{"compound": "monoclinic Y6Ge2SbTe3", "space_group": "C2/m", "method": "r2SCAN+rVV10", "nearest-neighbour Y–Ge distance [angstrom]": 2.86, "nearest-neighbour Y–Sb distance [angstrom]": 3.01, "nearest-neighbour Y–Te distance [angstrom]": 3.08}
{"compound": "rhombohedral Cr2Rh2C", "space_group": "R-3m", "method": "r²SCAN", "atomic volume [Å³ per atom]": 11.3}